Formula	Case	Theory	Remark	Result
In-Zn-O in the amorphous phase (In:Zn at. ratio 2:1)	O atom (bonded to 3 In and 1 Zn; 3.36 Å from the defect) at an O vacancy holding one H (charge -1; as H on metal; the missing O was bonded to 3 In and 1 Zn; nearest metals Zn at 1.8 Å, In at 1.8 Å, In at 2.2 Å, Zn at 2.9 Å and In at 3.2 Å)	r2SCAN meta-GGA	such values missed their lab check; a learned potential made the glass; it may ionize in a larger cell; metals trap two of the electrons, and in HSE06 such forms are almost never as stable as charge +1	quadrupole coupling C_Q of ¹⁷O 3.73 MHz; field-gradient asymmetry η 0.35
amorphous indium gallium zinc oxide with an atomic ratio of In:Ga:Zn = 3:1:2	O atom (bonded to 3 In and 1 Ga at 1.89 to 2.64 Å), quenched, defect-free, sample ID 5	r²SCAN with semicore states	such values missed their lab check; a learned potential made the glass	quadrupole coupling C_Q of ¹⁷O 3.69 MHz
amorphous InGaZnO4 (cooled at 270 K/ps)	O atom (of a hydroxyl; neighbours In at 2.15 Å (which has 5 O), In at 2.19 Å (6 O); H at 0.972 Å; 0.97 Å from the defect) at interstitial H (charge +1; as a hydroxyl; nearest metals Zn at 2.6 Å, In at 2.6 Å, In at 2.7 Å, Ga at 3.4 Å and Ga at 3.4 Å)	LAK on r²SCAN geometries	such values missed their lab check; a learned potential made the glass	quadrupole coupling C_Q of ¹⁷O -6.45 MHz; field-gradient asymmetry η 0.35
amorphous indium gallium zinc oxide with an atomic ratio of In:Ga:Zn = 2:1:3	O atom (bonded to 2 In and 2 Zn; 3.81 Å from the defect) at interstitial H (charge +1; as a hydroxyl; nearest metals Zn at 2.3 Å, Zn at 2.3 Å, Zn at 2.7 Å, Zn at 2.7 Å and Ga at 2.8 Å)	LAK on r²SCAN geometries	such values missed their lab check; a learned potential made the glass	quadrupole coupling C_Q of ¹⁷O -1.31 MHz
Ga-Zn-O in the amorphous phase (Ga:Zn at. ratio 1:2)	O atom (bonded to 3 Ga at 1.83 to 2.08 Å), quenched, defect-free, sample ID 1	r2SCAN meta-GGA	such values missed their lab check; a learned potential made the glass	quadrupole coupling C_Q of ¹⁷O 5.33 MHz; field-gradient asymmetry η 0.85
In-Zn-O in the amorphous phase (In:Zn at. ratio 1:3)	O atom (bonded to 4 Zn; 3.02 Å from the defect) at an O vacancy holding one H (charge -1; as H on metal; the missing O was bonded to 4 Zn; nearest metals Zn at 1.3 Å, Zn at 1.7 Å, Zn at 1.7 Å, Zn at 2.8 Å and In at 3.3 Å)	r2SCAN meta-GGA	such values missed their lab check; a learned potential made the glass; it may ionize in a larger cell; metals trap two of the electrons, and in HSE06 such forms are almost never as stable as charge +1; includes a lasting rearrangement of the glass	quadrupole coupling C_Q of ¹⁷O 2.64 MHz; field-gradient asymmetry η 0.85
amorphous indium gallium zinc oxide with an atomic ratio of In:Ga:Zn = 1:3:2	O atom (bonded to 2 In and 2 Zn; 3.28 Å from the defect) at interstitial H (charge +1; as a hydroxyl; nearest metals Zn at 2.4 Å, Zn at 2.5 Å, In at 2.6 Å, Zn at 2.7 Å and Zn at 3.0 Å)	r2SCAN meta-GGA	such values missed their lab check; a learned potential made the glass	quadrupole coupling C_Q of ¹⁷O 3.07 MHz; field-gradient asymmetry η 0.43
amorphous In-Ga-Zn oxide (In:Ga:Zn = 4:1:1)	O atom (bonded to 2 In and 1 Ga; 2.70 Å from the defect) at interstitial H (charge +1; as a hydroxyl; nearest metals Ga at 2.4 Å, In at 2.7 Å, In at 2.7 Å, Ga at 2.9 Å and Ga at 3.1 Å)	r2SCAN meta-GGA	such values missed their lab check; a learned potential made the glass	quadrupole coupling C_Q of ¹⁷O 4.87 MHz; field-gradient asymmetry η 0.05
amorphous indium gallium zinc oxide with an atomic ratio of In:Ga:Zn = 1:2:1	O atom (bonded to 1 In and 2 Ga; 3.52 Å from the defect) at an O vacancy (charge 0; the missing O was bonded to 1 In, 1 Ga and 1 Zn; nearest metals Ga at 1.6 Å, Zn at 1.8 Å, In at 2.0 Å, Zn at 3.4 Å and Ga at 3.5 Å)	HSE06 on r²SCAN geometries	such values missed their lab check; a learned potential made the glass	quadrupole coupling C_Q of ¹⁷O 5.43 MHz
amorphous In-Ga-Zn oxide (In:Ga:Zn = 2:3:1)	O atom (bonded to 1 In, 2 Ga and 1 Zn; 3.40 Å from the defect) at interstitial H (charge +1; as a hydroxyl; nearest metals Ga at 2.6 Å, In at 2.6 Å, Ga at 2.7 Å, In at 2.8 Å and In at 3.0 Å)	HSE06 on r²SCAN geometries	such values missed their lab check; a learned potential made the glass	quadrupole coupling C_Q of ¹⁷O 3.36 MHz
amorphous indium gallium zinc oxide with an atomic ratio of In:Ga:Zn = 3:2:1	O atom (bonded to 3 Ga; 1.96 Å from the defect) at interstitial H (charge +1; as a hydroxyl; nearest metals Ga at 2.4 Å, Ga at 2.7 Å, In at 2.8 Å, Ga at 3.1 Å and Ga at 3.4 Å)	HSE06 on r²SCAN geometries	such values missed their lab check; a learned potential made the glass	quadrupole coupling C_Q of ¹⁷O 3.34 MHz
In-Ga-O in the amorphous phase (In:Ga at. ratio 1:2)	O atom (bonded to 1 In and 2 Ga; 3.11 Å from the defect) at an O vacancy holding two H (charge +2; as one H on metal and a hydroxyl; the missing O was bonded to 1 In and 2 Ga; nearest metals Ga at 1.8 Å, In at 2.1 Å, Ga at 2.2 Å, In at 3.3 Å and Ga at 3.6 Å)	LAK on r²SCAN geometries	such values missed their lab check; a learned potential made the glass; the structure isn't a minimum in HSE06	quadrupole coupling C_Q of ¹⁷O 5.65 MHz
Ga-Zn-O in the amorphous phase (Ga:Zn at. ratio 1:5)	O atom (bonded to 1 Ga and 2 Zn at 1.79 to 1.96 Å), quenched, defect-free, sample ID 2	LAK on r²SCAN geometries	such values missed their lab check; a learned potential made the glass	quadrupole coupling C_Q of ¹⁷O -4.30 MHz
amorphous indium gallium zinc oxide with an atomic ratio of In:Ga:Zn = 1:1:2	O atom (bonded to 1 In, 1 Ga and 2 Zn; 3.24 Å from the defect) at interstitial H (charge +1; as a hydroxyl; nearest metals Zn at 2.5 Å, Zn at 2.6 Å, In at 2.7 Å, In at 2.8 Å and Ga at 2.9 Å)	r2SCAN meta-GGA	such values missed their lab check; a learned potential made the glass; includes a lasting rearrangement of the glass	quadrupole coupling C_Q of ¹⁷O 2.58 MHz; field-gradient asymmetry η 0.86
amorphous indium gallium zinc oxide with an atomic ratio of In:Ga:Zn = 5:1:6	O atom (bonded to 1 In and 3 Zn; 3.91 Å from the defect) at an O vacancy holding one H (charge +1; as H on metal; the missing O was bonded to 2 In and 2 Zn; nearest metals Zn at 2.2 Å, In at 2.2 Å, Zn at 2.6 Å, Zn at 2.6 Å and In at 2.7 Å)	LAK on r²SCAN geometries	such values missed their lab check; a learned potential made the glass	quadrupole coupling C_Q of ¹⁷O 2.43 MHz
amorphous In-Ga-Zn oxide (In:Ga:Zn = 2:2:1)	O atom (bonded to 2 In and 1 Ga; 3.90 Å from the defect) at interstitial H (charge -1; as H on metal; nearest metals Ga at 1.6 Å, In at 1.9 Å, Ga at 2.7 Å, Zn at 3.1 Å and Ga at 3.2 Å)	LAK on r²SCAN geometries	such values missed their lab check; a learned potential made the glass; usually not the lowest form at this charge	quadrupole coupling C_Q of ¹⁷O 3.43 MHz
In-Ga-O in the amorphous phase (In:Ga at. ratio 1:1)	O atom (bonded to 3 In; to 3 In and 1 Ga without the defect; 2.26 Å from the defect) at an O vacancy holding one H (charge -1; as H on metal; the missing O was bonded to 3 In and 1 Ga; nearest metals Ga at 1.7 Å, In at 1.8 Å, In at 2.5 Å, Ga at 3.6 Å and Ga at 3.7 Å)	HSE06 on r²SCAN geometries	such values missed their lab check; a learned potential made the glass; metals trap two of the electrons, and in HSE06 such forms are almost never as stable as charge +1	quadrupole coupling C_Q of ¹⁷O 4.21 MHz
amorphous In-Ga-Zn oxide (In:Ga:Zn = 2:1:1)	O atom (bonded to 1 In and 2 Ga at 1.87 to 2.10 Å), defect-free, quenched sample 1	r²SCAN with semicore states	such values missed their lab check; a learned potential made the glass	quadrupole coupling C_Q of ¹⁷O 4.04 MHz
amorphous indium gallium zinc oxide with an atomic ratio of In:Ga:Zn = 2:1:2	O atom (bonded to 1 In and 3 Zn at 1.99 to 2.24 Å), quenched, defect-free, sample ID 3	r²SCAN with semicore states	such values missed their lab check; a learned potential made the glass	quadrupole coupling C_Q of ¹⁷O -3.55 MHz
amorphous In-Ga-Zn oxide (In:Ga:Zn = 1:1:4)	O atom (bonded to 1 In and 3 Zn; 3.61 Å from the defect) at interstitial H (charge +1; as a hydroxyl; nearest metals Zn at 2.3 Å, Zn at 2.4 Å, Zn at 2.5 Å, Zn at 2.6 Å and In at 2.7 Å)	LAK on r²SCAN geometries	such values missed their lab check; a learned potential made the glass	quadrupole coupling C_Q of ¹⁷O -1.81 MHz
amorphous indium gallium zinc oxide with an atomic ratio of In:Ga:Zn = 5:1:3	O atom (bonded to 1 In, 2 Ga and 1 Zn; 2.77 Å from the defect) at an O vacancy holding one H (charge +1; as H on metal; the missing O was bonded to 1 Ga and 2 Zn; nearest metals Ga at 1.9 Å, Zn at 2.0 Å, Zn at 2.3 Å, In at 3.0 Å and Ga at 3.4 Å)	LAK on r²SCAN geometries	such values missed their lab check; a learned potential made the glass	quadrupole coupling C_Q of ¹⁷O 3.31 MHz
amorphous indium gallium zinc oxide with an atomic ratio of In:Ga:Zn = 1:3:6	O atom (bonded to 1 Ga and 3 Zn; 2.76 Å from the defect) at an O vacancy (charge 0; the missing O was bonded to 2 Ga and 1 Zn; nearest metals Ga at 1.3 Å, Ga at 1.7 Å, Zn at 2.3 Å, Ga at 3.1 Å and Zn at 3.1 Å)	r2SCAN meta-GGA	such values missed their lab check; a learned potential made the glass	quadrupole coupling C_Q of ¹⁷O 2.19 MHz; field-gradient asymmetry η 0.29
amorphous indium gallium zinc oxide with an atomic ratio of In:Ga:Zn = 3:1:1	O atom (bonded to 1 In and 2 Ga; 2.50 Å from the defect) at an O vacancy holding two H (charge 0; as two H on metals; the missing O was bonded to 3 In and 1 Ga; nearest metals Ga at 1.8 Å, In at 2.3 Å, In at 2.7 Å, In at 2.7 Å and In at 3.4 Å)	LAK on r²SCAN geometries	such values missed their lab check; a learned potential made the glass	quadrupole coupling C_Q of ¹⁷O 5.10 MHz